Computed values

optB88-vdW//r2SCAN+rVV10 run on bare W(110) slab, reaction MoCl5 → MoCl4* + Cl* at a full inhibitor layer of phenylphosphonic acid (bound by PhPO3H2 → PC6H6O3* + ½ H2; 2.0 per nm²), less one molecule per cell,, 1.48 nm² cell (remark: not checked against measurements; other bonds change too) finished: reaction energy with the products still adsorbed, referenced to the separated reactants = -6.36 eV
transition-state theory on r2SCAN+rVV10 run on bare TiN(100), reaction WCl5 → WCl4* + Cl* at a full inhibitor layer of butanethiol (bound by BuSH → C4H9S* + ½ H2; 5.6 per nm²), 1.78 nm² cell, gas at 10 Pa (remark: not checked against measurements; from a constrained structure, not a true saddle; the inhibitors move aside, over an unknown barrier; the reference layer relaxed to a lower form; the top is only an upper limit; the top may be a constrained point on the way into the layer; with estimated vibrations) finished: lg(A/s⁻¹) for the forward reaction of the adsorbed reactant, T = 400 °C = 11.0, log10 k_fwd (k_fwd in s⁻¹, adsorbed reactant) at 400 °C = -8.0
transition-state theory on r2SCAN+rVV10 run on amorphous HfO2 surface with an OH density of 6.7 nm⁻², tris(cyclopentadienyl)lanthanum adsorbed on a full inhibitor layer of aniline (bound by aniline + OH* → C6H6N* + H2O; 4.2 per nm²), less one molecule per cell,, 1.19 nm² cell (remark: not checked against measurements; one patch of a glass that a learned potential made; with estimated vibrations) finished: Arrhenius E_des for intact molecular desorption at 250 °C = 1.11 eV, log10 of the desorption prefactor of the molecularly adsorbed species in s⁻¹ at 250 °C = 19.7, log10 of the molecular desorption rate constant in s⁻¹ at 150 °C = 6.5, log10 of the molecular desorption rate constant in s⁻¹ at 250 °C = 9.0, log10 of the molecular desorption rate constant in s⁻¹ at 350 °C = 10.7
transition-state theory on HSE06-D3(BJ)//r2SCAN+rVV10 run on amorphous SiO2 with 4.1 OH per nm², bis(ethylcyclopentadienyl)ruthenium adsorbed on a full inhibitor layer of octylphosphonic acid (bound by OctPO3H2 + OH* → PC8H18O3* + H2O; 4.1 per nm²), 1.45 nm² cell, gas at 10 Pa (remark: not checked against measurements; one patch of a glass that a learned potential made; the slab has a lower form; with estimated vibrations) finished: log10 of the equilibrium site occupancy (fraction of sites) by the intact molecule at 250 °C, neglecting reactions = -9.0
transition-state theory on optB88-vdW//r2SCAN+rVV10 run on bare Cu(111) slab, reaction [C4H7O2]* + Ru(tmm)(CO)3 → [C4H7O2]Ru(tmm)(CO)2* + CO (Ru(tmm)(CO)3 = tricarbonyl(trimethylenemethane)ruthenium) at a full inhibitor layer of butanoic acid (bound by nPrCOOH → C4H7O2* + ½ H2; 6.1 per nm²), less one molecule per cell,, 1.48 nm² cell, gas at 10 Pa (remark: not checked against measurements; an unconfirmed saddle; with estimated vibrations) finished: Arrhenius Ea of the reaction from the adsorbed state at 250 °C = 2.27 eV, log10 k_fwd (k_fwd in s⁻¹, adsorbed reactant) at 250 °C = -9.3, log10 of the reverse rate constant in s⁻¹ at 250 °C = 6.5, base-10 logarithm of the reactive sticking coefficient, 250 °C = -22.7
r2SCAN+rVV10 run on amorphous Si3N4 with surface densities of 4.3 NH2 and 4.3 NH per nm², reaction N-H* + Hf(NMe2)4 → N-Hf(NMe2)3* + HNMe2 (Hf(NMe2)4 = tetrakis(dimethylamido)hafnium) at a full inhibitor layer of benzoic acid (bound by PhCOOH + NH2* → C7H5O2* + NH3; 4.3 per nm²), 1.16 nm² cell (remark: not checked against measurements; from a constrained structure, not a true saddle; its edge-sharing tetrahedra may be unusually reactive; one patch of a glass that a learned potential made; the slab has a lower form) finished: energy of the transition state with respect to the separated reactants = 7.22 eV, activation energy from the adsorbed state = 7.98 eV, ETS(inhibited) − ETS(uninhibited), each at its best site = 8.13 eV
transition-state theory on optB88-vdW//r2SCAN+rVV10 run on wurtzite CoO(0001) with 5.7 bridging OH per nm² (a model of cobalt's native oxide), bis(ethylbenzene)molybdenum adsorbed, 1.40 nm² cell (remark: not checked against measurements; this method nearly closes the oxide's gap) finished: Arrhenius E_des for intact molecular desorption at 250 °C = 1.12 eV, log10 of the molecular desorption rate constant in s⁻¹ at 150 °C = 5.0, log10 of the molecular desorption rate constant in s⁻¹ at 250 °C = 7.5, log10 of the molecular desorption rate constant in s⁻¹ at 350 °C = 9.3, log10 of the molecular desorption rate constant in s⁻¹ at 450 °C = 10.5
r2SCAN+rVV10 run on bare c-TaN(100) (distorted), inhibitor layer of aniline (bound by aniline → C6H6N* + ½ H2), 1.54 nm² cell, 0.6 molecules per nm² (remark: its electronic state is in doubt) finished: Φ = 3.11 eV
r2SCAN+rVV10 run on amorphous WO3 with 4.1 × 10¹⁴ OH/cm² (model of W native oxide), reaction C5H13O2Si* + H* → C3H8 + C2H6O2Si* at a full inhibitor layer of trimethoxy(propyl)silane (bound by Si(nPr)(OMe)3 + H* → SiC5H13O2* + CH4O; 2.0 per nm²), 1.46 nm² cell (remark: this method missed its lab check on layers' densities and losses; one patch of a glass that a learned potential made) finished: energy change of reaction, with the products still adsorbed = 1.74 eV
optB88-vdW//r2SCAN+rVV10 run on bare Mo(110) slab, reaction [C5H14NSi]* + Si(OH)(OtBu)3 → OH* + [C5H14NSi]Si(OtBu)3* (Si(OH)(OtBu)3 = tris(tert-butoxy)(hydroxy)silane) at a full inhibitor layer of (dimethylamino)trimethylsilane (bound by SiMe3(NMe2) → SiC5H14N* + ½ H2; 2.0 per nm²), 1.54 nm² cell (remark: not checked against measurements; from a constrained structure, not a true saddle) finished: energy of the transition state with respect to the separated reactants = 2.96 eV, activation energy from the adsorbed state = 3.95 eV
r2SCAN+rVV10 run on bare Ru(0001) slab, reaction HfCp2Me2 → Hf(C5H5)Me2* + C5H5* (HfCp2Me2 = bis(cyclopentadienyl)dimethylhafnium) at a full inhibitor layer of acetic acid (bound by AcOH → C2H3O2* + ½ H2; 7.6 per nm²), less one molecule per cell,, 1.57 nm² cell (remark: not checked against measurements; a surface atom is drawn up, over an unknown barrier; from a constrained structure, not a true saddle) finished: energy of the transition state with respect to the separated reactants = 5.87 eV, activation energy from the adsorbed state = 6.37 eV
transition-state theory on rev-vdW-DF2//r2SCAN+rVV10 run on a-Al2O3 surface covered with fluorine at 7.2 atoms/nm², reaction [C6H6N]H* + Hf(NMe2)4 → [C6H6N]Hf(NMe2)3* + HNMe2 (Hf(NMe2)4 = tetrakis(dimethylamido)hafnium) at a full inhibitor layer of aniline (bound by aniline → aniline*; 0.9 per nm²), 1.11 nm² cell, gas at 10 Pa (remark: not checked against measurements; an unconfirmed saddle; one patch of a glass that a learned potential made; the slab has a lower form; with estimated vibrations) finished: log10 of the net rate per site in s⁻¹ at 150 °C, ignoring competing reactions = 3.9, log10 of the net rate per site in s⁻¹ at 250 °C, ignoring competing reactions = 2.9, log10 of the net rate per site in s⁻¹ at 350 °C, ignoring competing reactions = 1.8
rev-vdW-DF2//r2SCAN+rVV10 run on 4H-SiC(0001) surface with one OH group bonded to each topmost Si, reaction O-H* + Hf(NEtMe)4 → O-Hf(NEtMe)3* + HNEtMe (Hf(NEtMe)4 = tetrakis(ethylmethylamido)hafnium), 1.80 nm² cell (remark: r2SCAN+rVV10 missed its lab check on barriers; on the hexagonally stacked one of this polytype's two terraces) finished: activation energy from the adsorbed state = 0.14 eV, energy of the transition state with respect to the separated reactants = -0.54 eV